HCl/chlorinated rutile-TiO$_2$(110) (Cl_t 2.6 nm⁻², Cl_br 2.6 nm⁻²), associative (non-dissociative) adsorption at 0.87 nm⁻²
functional: HSE06-D3//r²SCAN+rVV10
remark: not checked against measurements; depends on the slab's thickness
E$_{slab}$+ads − E$_{slab}$ − E$_{ads}$,free: -0.69 eV

HCOOH* → CHOH* + O* on Mo(110) precovered with 5.3 Cl/nm², slab cell with a surface area of 1.12 nm²
functional: rev-vdW-DF2
remark: this method missed its lab check on clean surfaces' barriers; the barrier may be too high, as the path starts above the reactants' lowest state; the layer rearranges into a higher form than its reference, and a lower one may exist; any barrier to entering the layer is left out
E$_{TS}$ − E(gas-phase reactant): -0.67 eV

Si-terminated PtSi(011) with one Pt atom 1.0 Å below the surface replaced by N, off-site relaxation of N, indices for a cell with b < a < c
functional: rev-vdW-DF2
remark: this method missed its lab check on pure metals
substitution energy of N for Pt (N referenced to gas-phase NH$_3$ minus 3/2 H$_2$, Pt to solid Pt): 2.12 eV
ΔE$_{seg}$ (this site minus the equivalent site at 4.0 Å depth): 0.09 eV

elementary step *BO → *B + *O on the Ni/Si-terminated (111) surface of NiSi
functional: rev-vdW-DF2
remark: not checked against measurements
ΔE$_{rxn}$ (species adsorbed separately): 0.02 eV

the gas-phase reaction Si(CH2tBu)Cl3 → SiCl3 + CH2tBu
functional: a collision-limit estimate on r²SCAN-D4//PBE0-D3(BJ)
remark: not checked against measurements
common logarithm of an upper bound on the high-pressure-limit rate constant in s⁻¹ at 200 °C: -17.3
common logarithm of an upper bound on the high-pressure-limit rate constant in s⁻¹ at 300 °C: -10.7
common logarithm of an upper bound on the high-pressure-limit rate constant in s⁻¹ at 400 °C: -6.0

reaction Cu(hfac)2* → Cu(CF3C(O)CC(CF3)O)(hfac)* + H* on Al-terminated θ-CuAl2(001) precovered with 21.9 Cu per nm², 1.83 nm² cell, hfac: hexafluoroacetylacetonate
functional: harmonic transition-state theory on RPBE//rev-vdW-DF2
remark: the surface itself rearranges; the layer rearranges into a lower form than its reference; it may split as it lands; counts from the reactant's rearranged layer; the layer is metastable; may be too fast, as any rise to the separated fragments isn't counted
log10 of the forward rate constant in s⁻¹ at 200 °C: -8.8
log10 of the forward rate constant in s⁻¹ at 300 °C: -5.1
log10 of the forward rate constant in s⁻¹ at 400 °C: -2.6

InGaZnO$_4$ (amorphous, quench rate = 270 K/ps), Zn atom (bonded to 4 O at 1.96 to 2.01 Å), sample 6, generated by quenching, no defect introduced
functional: LAK on r²SCAN geometries
remark: such values missed their lab check; a learned potential made the glass
nuclear quadrupole coupling constant C_Q of ⁶⁷Zn: 24.9 MHz

2H-WS2 (P63/mmc) with P on 6.25% of the S sites (2.3×10²¹ cm⁻³), bulk layered crystal, periodic array of neutral dopants, at the undoped r2SCAN+rVV10 lattice, no spin-orbit coupling
functional: LAK on r²SCAN+rVV10 geometries
remark: the same calculation in HSE06 missed its lab check
theoretical shift in band-gap energy when the undoped host is given as many holes, balanced by a uniform negative background charge: 0.006 eV
hole optical effective mass (undoped host, same hole concentration, jellium background): 0.857 m_e
unscreened plasma energy of the undoped host at the same hole concentration with a jellium background: 1.92 eV

O vacancy in the interface region of SiO$_2$ on Si(001), model 2, 5.2 Å into the a-SiO$_2$ layer from interface 1, bonded to 2 Si, E$_F$ at E$_V$(Si), reference: O$_2$ molecules
functional: HSE06
remark: one site in one model; not checked against measurements
E$_f$ (q = +2): 6.94 eV
E$_f$ (q = +1): 7.43 eV
E$_f$ (q = 0): 5.80 eV

Ni$_2$Si (space group Pnma, orthorhombic), C at a vacancy trap on the Si sublattice, carbon with 6 Ni in its first coordination shell
functional: r²SCAN
remark: rough, from a coarse k-mesh
relaxation volume: -3.1 Å^3

a free-standing (100) film of 7 cation layers cut from antipolar orthorhombic (Pbca) ZrO2, indexed on a 10.1 × 5.3 × 5.1 Å cell, bare
functional: r²SCAN+rVV10
remark: not checked against measurements
average net cation charge from Bader analysis in cation layer 1, counted from the termination with the higher vacuum level: 2.60 e
average net cation charge from Bader analysis in cation layer 2, counted from the termination with the higher vacuum level: 2.68 e
average net cation charge from Bader analysis in cation layer 3, counted from the termination with the higher vacuum level: 2.67 e
average net cation charge from Bader analysis in cation layer 4, counted from the termination with the higher vacuum level: 2.68 e
average net cation charge from Bader analysis in cation layer 5, counted from the termination with the higher vacuum level: 2.68 e
average net cation charge from Bader analysis in cation layer 6, counted from the termination with the higher vacuum level: 2.67 e

gaseous ZnCl(StBu)⁻, doublet, anion of: (tert-butanethiolato)chlorozinc
functional: ωB97X-D3(BJ)
distance between Zn and Cl: 2.298 angstrom
distance between Zn and S: 2.298 angstrom
chlorine–zinc–sulfur angle: 120 degrees

α-cristobalite SiO$_2$(101) with 4.9 Q3 silanols (single Si-OH) per nm², reaction O-SiH(NMe2)2* + H2O → O-SiH(NMe2)(OH)* + HNMe2 (co-reactant's ligand exchange; following O-H* + SiH(NMe2)3 → O-SiH(NMe2)2* + HNMe2; the grafted Si is bonded to one O of the surface), in-plane supercell area 1.63 nm²
functional: r²SCAN+rVV10
remark: this method missed its lab check on barriers; a higher saddle may lie on the way; other bonds change too; the by-product is still bonded
reverse barrier height with respect to the products in their adsorbed state: 0.48 eV

SiH$_4$ precursor or reactant on an unpassivated α-Al$_2$O$_3$(0001) surface, coverage 0.73 per nm², reacted: split into SiH3 (on Al and O) and H (on Al), 1 Si-H bond opened
functional: r²SCAN+rVV10
remark: not checked against measurements; other products may be lower
energy of reactive adsorption from the gas phase, negative for exothermic adsorption: -1.11 eV

an adlayer of atomic Mo on Si-terminated Mo5Si3(110), 1.01 nm² cell
functional: RPBE//rev-vdW-DF2
remark: not checked against measurements; lies above a mixture of thinner and denser layers in rev-vdW-DF2
E$_f$ per adsorbate at 4.0 nm⁻² (average, referenced to bulk Mo): 0.99 eV
E$_f$ per adsorbate at 6.0 nm⁻² (average, referenced to bulk Mo): 0.81 eV
E$_f$ per adsorbate at 8.0 nm⁻² (average, referenced to bulk Mo): 0.79 eV
E$_f$ per adsorbate at 9.9 nm⁻² (average, referenced to bulk Mo): 0.71 eV
E$_f$ per adsorbate at 11.9 nm⁻² (average, referenced to bulk Mo): 0.59 eV

beta-MoSi$_2$, I$_\text{Si}$ center
functional: HSE06
remark: this charge state isn't settled
nearest-neighbour I–Mo distance, charge state +3: 2.60 angstrom
off-center distance of the I dopant, charge state +3: 0.01 angstrom
nearest-neighbour I–Mo distance, charge state +2: 2.60 angstrom
off-center distance of the I dopant, charge state +2: 0.02 angstrom
nearest-neighbour I–Mo distance, charge state +1: 2.61 angstrom
off-center distance of the I dopant, charge state +1: 0.03 angstrom